Simulation summary

monoclinic HfO2 (P21/c), Rh on Hf's site, charge +1, spin 1, about C1 symmetry, nucleus: O with 1 Rh at 1.84 Å and 2 Hf at 2.31 to 2.33 Å, 1.84 Å from the atom with the most spin | HSE06 hybrid DFT | a_iso(¹⁷O) -18.1 MHz | ¹⁷O dipolar hyperfine coupling T (A∥ = a_iso + 2T) -22.3 MHz | Voronoi spin population of the atom 0.450 electrons | l = 0 projected spin population in the atom's PAW sphere 0.007 electrons | atomic p spin population ρ_p (PAW sphere) 0.369 electrons
clean monoclinic ZrO2(-111) surface, band of the antisymmetric Zr-O stretch of O bonded to Hf and three Zr (mixed with the Zr-O stretch of O bonded to Hf and two Zr; one mode per cell) at the reacting site after the step HfCl3* → HfCl2* + Cl* (earlier: HfCl4 dissociates at its bond to Cl), cell area 1.3 nm² | r2SCAN+rVV10 (remark: the product may have lower forms; less sure, as it couples to atoms that were held) | contrib. of named motion to band 51 %
hydroxylated anatase TiO2 (001) facet with 4.7 singly coordinated OH groups per nm², C atom (in C12H30N3Ti; bonded to 2 H, N and C; one of 6 alike) of the adsorbed product of the step O-H* + Ti(NEt2)4 → O-Ti(NEt2)3* + HNEt2, surface coverage 0.78 nm⁻² | r2SCAN+rVV10 (remark: the real surface's full reconstruction is left out; the product may have lower forms) | shortest C-H bond distance 1.09 Å | longest C–H bond length 1.10 Å | interatomic distance between bonded C and N atoms 1.45 Å | bond length d(C-C) 1.53 Å | Δz above the uppermost heavy atom of the adsorbate-free surface 4.0 Å
bare Cu(111), surface Cu atom (bonded to 9 Cu, and to N of the adsorbate; 0.2 Å above the adsorbate-free surface's top heavy atom) beside intact adsorbed HNEt2, coverage 1.14 per nm² | r2SCAN ΔSCF on r2SCAN+rVV10 geometries (remark: its lab check passed, but had no case like this) | Cu 2p3/2 binding energy (referenced to the Fermi level, calibrated to one measured line) 932.47 eV | ΔBE(Cu 2p3/2) vs. the substrate peak -0.33 eV | Cu 2p3/2 XPS shift due to initial-state effects, measured from the substrate's own peak -0.25 eV | final-state relaxation term in BE(Cu 2p3/2) − BE(substrate Cu 2p3/2) -0.08 eV
α-quartz SiO2 (P3221), Ga on Si's site next to interstitial Cu, charge -1, spin 1/2, about C1 symmetry, nucleus: O with 1 Si at 1.60 Å, 1 Ga at 1.85 Å and 1 Cu at 1.96 Å, 1.96 Å from the atom with the most spin | PBEsol on HSE06 geometries (remark: this charge is never the stable one) | a_iso(¹⁷O) -58.5 MHz | ¹⁷O dipolar hyperfine coupling T (A∥ = a_iso + 2T) -4.57 MHz | Voronoi spin population of the atom 0.035 electrons
pristine Mo(110), O atom (bonded to C and Hf, and to Mo of the surface; one of 3 alike) of intact adsorbed Hf(OiPr)4, surface coverage 0.65 nm⁻² | r2SCAN on r2SCAN+rVV10 geometries | O Bader charge (ground state) -1.23 e | O Bader charge (core-hole state, incl. hole charge) -0.76 e | adsorbate's uptake of Bader electrons in response to core ionisation (overstates the charge transfer) 0.56 | spread of the O 1s initial-state shifts across like atoms (highest minus lowest) 0.32 eV
4H-carborundum (P6_3mc, no. 186), P on the C site next to a missing C atom, 4H host, C1-symmetric defect of net charge -1 | HSE06 at r2SCAN's lattice (remark: the structure may be metastable in r2SCAN) | mean P–Si distance (defect P to 3 Si neighbours) 2.162 Å
amorphous Ga-Zn oxide (Ga:Zn = 1:1), O atom (bonded to 1 Ga and 3 Zn; 3.86 Å from the defect) at an O vacancy holding one H (charge -1; as H on metal; the missing O was bonded to 2 Ga and 2 Zn; nearest metals Ga at 1.1 Å, Ga at 1.7 Å, Zn at 2.3 Å, Zn at 2.4 Å and Zn at 3.5 Å) | r2SCAN meta-GGA (remark: not checked against measurements; a learned potential made the glass; metals trap two of the electrons; without the cell's charged background, about 0.2 eV higher per unit of positive charge; with the core hole its sign may differ) | O 1s binding energy shift without final-state effects, relative to the O average in the defect-free film -0.09 eV | O 1s BE shift (initial state only, same atom, defective minus pristine) 0.08 eV